DFT results

1. freestanding (010)-oriented HfO2 thin film 6 cation layers thick, cut from the ferroelectric orthorhombic Pca2_1 phase, polar axis c, with 2 NH3 taken up on each face per 26 Å² cell: one-shot HSE06 on r2SCAN+rVV10 orbitals and geometries (remark: this method missed its lab check; sensitive to the arrangement of H; the k-mesh can miss a band edge) mean bulk-based ionization potential (IP) of the top and bottom surfaces 6.05 eV
2. freestanding ZrO2 membrane with (-101) faces and 8 cation layers, derived from the monoclinic P21/c polymorph, at +3% biaxial strain, bare: HSE06 on r2SCAN+rVV10 geometries (remark: this method missed its lab check; the k-mesh can miss a band edge) mean bulk-based ionization potential (IP) of the top and bottom surfaces 7.17 eV
3. freestanding (101)-oriented Hf0.5Zr0.5O2 thin film 8 cation layers thick, cut from the ferroelectric orthorhombic Pca2_1 phase, polar axis c, Hf and Zr in alternate planes, with 3 × (O replaced by 2 F) on each face per 37 Å² cell: one-shot HSE06 on r2SCAN+rVV10 orbitals and geometries (remark: this method missed its lab check; the k-mesh can miss a band edge) depth of the bulk valence band maximum below the vacuum level of the positive polar face 9.65 eV, depth of the bulk valence band maximum below the vacuum level of the negative polar face 10.61 eV
4. brookite TiO2(001) (Pbca, free-standing slab, 6 cation layers), indexed on a 9.2 × 5.4 × 5.1 Å cell, in-plane lattice relaxed, with areas as cut, bare: r2SCAN+rVV10 (remark: the same calculation in HSE06 missed its lab check; the k-mesh can miss a band edge) mean bulk-based ionization potential (IP) of the top and bottom surfaces 7.50 eV